Q: What does r²SCAN+rVV10 with HSE06 band edges give for a Li interstitial defect in Pd(IO$_3$)$_2$ in #61 (remark: further charges may be stable)?
A: The luminescence band width at room temperature for capture of a hole by the defect with charge 0 is 0.50 eV.

Task: estimate the r²SCAN with HSE06 band edges result for a C dopant on an O site in Ba$_3$(VO)$_2$(PO$_4$)$_4$ in #2 (site multiplicity 2, Wyckoff letter i, coordinates 0.05, 0.48, 0.13) (remark: further charges may be stable).
Answer: luminescence band width at room temperature for capture of a hole by the defect with charge +1 0.68 eV

Q: What does r²SCAN with HSE06 band edges give for an O dopant on a P site in Ga$_3$Al$_2$P$_3$S$_3$ in #25 (Wyckoff position 2g (0, 0.17, 0.24)) (remark: further charges may be stable)?
A: The luminescence band width at room temperature for capture of a hole by the defect with charge -1 is 0.50 eV.

Task: estimate the r²SCAN with HSE06 band edges result for a P dopant on a S site in SnS$_2$ in #227 (remark: further charges may be stable).
Answer: luminescence band width at room temperature for capture of a hole by the defect with charge -1 0.35 eV

Task: estimate the r²SCAN with HSE06 band edges result for a Li dopant on a Sr site in NASICON-type SrZr$_4$(PO$_4$)$_6$ (remark: further charges may be stable).
Answer: free-to-bound emission linewidth at room temperature (electron capture in charge state 0) 0.88 eV

Task: estimate the HSE06 result for a N dopant on an O site in SrSnO$_3$ in #74 (Wyckoff position 8g (0.25, 0.04, 0.25)) (remark: The perfect crystal gains by a distortion that a defect or a carrier set off in another calculation, so it is probably unstable at 0 K, and these numbers are for the undistorted form).
Answer: luminescence band width at room temperature for capture of a hole by the defect with charge -1 0.64 eV

Q: What does r²SCAN with HSE06 band edges give for a Eu dopant on a Ca site in Li$_4$Ca$_2$MgSi$_2$N$_6$ in #12?
A: The free-to-bound emission linewidth at room temperature (electron capture in charge state +1) is 0.52 eV.

Q: What does r²SCAN+rVV10 with HSE06 band edges give for a Ga dopant on a Ge site in β-GeS$_2$ (4e site (0.17, 0.69, 0.78))?
A: The free-to-bound emission linewidth at room temperature (electron capture in charge state 0) is 0.42 eV.

Task: estimate the r²SCAN with HSE06 band edges result for a Pb antisite on the Ti site in pre-perovskite PbTiO$_3$ (remark: further charges may be stable).
Answer: luminescence band width at room temperature for capture of a hole by the defect with charge -2 0.57 eV

Task: estimate the r²SCAN with HSE06 band edges result for a N dopant on a S site in antifluorite Na$_2$S in #225.
Answer: luminescence band width at room temperature for capture of a hole by the defect with charge -1 0.46 eV

Task: estimate the r²SCAN+rVV10 with HSE06 band edges result for Te vacancy in ZnTe in F-43m.
Answer: luminescence band width at room temperature for capture of a hole by the defect with charge +1 0.48 eV

Q: What does HSE06 give for a Mn dopant on an Y site in cubic Y$_2$O$_3$ in #206 (8a site at (0, 0, 0))?
A: The free-to-bound emission linewidth at room temperature (electron capture in charge state 0) is 0.82 eV.